First-principles data

At the r2SCAN level, Ba2InMg16 in R3m, #160 shows a worst-axis ρ0λ of 30.0 ×10⁻¹⁶ Ω m².